Compound, Case, Functional, Remark, "lg θeq for molecular adsorption at 250 °C, with no reactions considered"
"amorphous SiO2 with a methylated surface, used as a model of SiOCH, having 2.8 Si-CH3 and 1.4 OH per square nanometer", "tricarbonyl(trimethylenemethane)ruthenium adsorbed, 1.45 nm² periodic slab, gas held at 10 Pa", transition-state theory on optB88-vdW//r²SCAN+rVV10, not checked against measurements; one patch of a glass that a learned potential made; the slab may have a lower form, -6.8